Task: estimate the r²SCAN+rVV10//rev-vdW-DF2 result for the reaction Pt(MeCp)(CH2)(CH3)2* → Pt(MeCp)(CH3)2* + CH2* on Pt(111) (remark: the same calculation in rev-vdW-DF2 missed its lab check).
Answer: activation barrier from the adsorbed reactant 0.20 eV

Q: What does r²SCAN+rVV10//rev-vdW-DF2 give for the reaction CH2CNC* → CHCNC* + H* on Ru(10-15) (remark: the same calculation in rev-vdW-DF2 missed its lab check)?
A: The activation barrier from the adsorbed reactant is 0.94 eV.

Task: estimate the rev-vdW-DF2 result for the reaction CH3CCH2N(CH3)CH3* → N(CH3)2* + CH3CCH2* on Ni/Si-terminated NiSi(111) (remark: this method missed its lab check).
Answer: activation barrier from the adsorbed reactant 1.02 eV

Q: What does optB88-vdW//rev-vdW-DF2 give for the reaction Ta(NH3)Br* → Ta(NH3)* + Br* on N-terminated ε-TaN(10-11) (remark: the same calculation in rev-vdW-DF2 missed its lab check)?
A: The activation barrier from the adsorbed reactant is 0.28 eV.

Task: estimate the r²SCAN+rVV10//rev-vdW-DF2 result for the reaction C2H4* → CH2CH* + H* on Mo(111) (remark: the same calculation in rev-vdW-DF2 missed its lab check).
Answer: activation barrier from the adsorbed reactant 0.73 eV and energy of the transition state relative to the gas-phase reactant -1.06 eV

Task: estimate the RPBE//rev-vdW-DF2 result for the reaction CHCHCHCHCH* → CHCHCH* + C2H2* on Al/Rh-terminated RhAl(110).
Answer: activation barrier from the adsorbed reactant 0.93 eV

Task: estimate the r²SCAN+rVV10//rev-vdW-DF2 result for C₂H₂* dissociation to 2 CH* on CsCl-type RuSi(110) with Ru/Si termination (remark: the same calculation in rev-vdW-DF2 missed its lab check).
Answer: activation barrier from the adsorbed reactant 1.28 eV and energy of the transition state relative to the gas-phase reactant -0.80 eV

Q: What does rev-vdW-DF2 give for HCOOH(ads) → HCOO(ads) + H(ads) on Rh(111) at a C precoverage of 4.0 nm⁻² (supercell area of 1.01 nm²) (remark: this method missed its lab check on clean surfaces' barriers)?
A: The activation barrier from the adsorbed reactant is 0.68 eV and the reverse activation barrier from the separately adsorbed products is 0.89 eV.

Q: What does optB88-vdW//rev-vdW-DF2 give for the surface reaction C₂H₅_ads → CH₃CH_ads + H_ads on single-crystal W(110) (remark: the same calculation in rev-vdW-DF2 missed its lab check)?
A: The activation barrier from the adsorbed reactant is 0.48 eV.

Q: What does r²SCAN+rVV10//rev-vdW-DF2 give for the reaction AlH3(N(CH3)3)* → AlH2(N(CH3)3)* + H* on Al-terminated θ-CuAl2(001) precovered with 8.2 Cl per nm² (supercell area of 1.46 nm²) (remark: the same calculation in rev-vdW-DF2 missed its lab check on clean surfaces' barriers; the surface itself rearranges; the saddle has no imaginary mode on a rigid slab; the layer rearranges into a higher form than its reference, and a lower one may exist)?
A: The activation barrier from the adsorbed reactant is 0.72 eV.

Q: What does r²SCAN+rVV10//rev-vdW-DF2 give for the reaction cyclo[C(C)CHCHCHCH]* → CHCHCHC(C)CH* on Ni-terminated δ-Ni2Si(100) (axes b < a < c) (remark: the same calculation in rev-vdW-DF2 missed its lab check)?
A: The activation barrier from the adsorbed reactant is 1.63 eV.

Task: estimate the rev-vdW-DF2 result for the reaction of adsorbed Mo(NH₂)F to form adsorbed Mo(HF)(NH) at the molybdenum/nitrogen-terminated (001) face of beta-phase Mo₂N (remark: this method missed its lab check).
Answer: activation barrier from the adsorbed reactant 2.43 eV